{"formula": "VMnF6", "sg": "#148", "xc": "PBEsol", "volume [Å³/atom]": 12.8}
{"formula": "Bi3Sn", "sg": "#25", "xc": "MACE-MPA-0 (machine-learned potential)", "remark": "doubtful: it relaxed to a cell whose proportions differ from the given one's by over 8%", "volume [Å³/atom]": 34.0}
{"formula": "wurtzite BeO", "sg": "P63mc", "case": "+1% biaxial strain in the (10-10) plane", "xc": "PBEsol", "static dielectric constant": 7.2, "measured": "unstrained BeO (P63mc): static permittivity = 6.8 (99.5% BeO ceramic)"}
{"formula": "HgAs2", "sg": "#69", "xc": "PET-OMat-S (machine-learned potential)", "remark": "without LO-TO splitting", "highest zone-center phonon frequency [cm-1]": 243}
{"formula": "Cu4TiAgPt4", "sg": "#47", "case": "under biaxial strain of -3% in the (100) plane", "xc": "HSE06", "volume [Å³/atom]": 13.9}
{"formula": "ZnAgKSeS", "sg": "#2", "xc": "optB88-vdW", "mean electron effective mass [m_e]": 0.28}
{"formula": "Pb4YSr", "sg": "#119", "xc": "HISS", "density of states within about 0.2 eV of the Fermi level [states/eV per atom]": 0.502}
{"formula": "Ag2VPO6", "sg": "C2/m", "xc": "DD-r2SCANH", "calculated smallest direct gap [eV]": 3.947}